Q: What does DFT-r2SCAN give for a (010)-oriented Nb$_2$Te$_3$ surface [C2/m] (3.6 Å thick film)?
A: The electron affinity (EA) is 4.50 eV.

Q: What does DFT-HSE06 give for BaSrPd2Te2 [Pc]?
A: The crystal density is 6.766 g/cm^3, the mean nearest-neighbour distance is 2.935 Å, the unit cell dimension a is 6.466 Å, the unit-cell parameter b is 6.464 Å, the unit-cell edge length c is 8.747 Å and the cell angle beta (conventional cell) is 111.5 deg.

Q: What does optB86b-vdW give for a neutral Ba vacancy (next to 4 Se and 2 Te) in ordered BaSe$_{0.5}$Te$_{0.5}$ [P4/mmm] (32-atom host supercell, chemical potentials taken from the elemental phases) (remark: doubtful: it includes the strain energy of another functional's geometry)?
A: The defect formation enthalpy ΔH$_f$ is 6.62 eV.

Q: What does DFT-PBEsol give for Y$_2$Sc$_2$GeBiTe$_2$ [P2/m]?
A: The longitudinal wave velocity of the polycrystalline aggregate is 4.285 km s⁻¹, the S-wave velocity of the polycrystalline material is 2.460 km s⁻¹ and the elastic Debye temperature θ$_D$ is 273.9 K.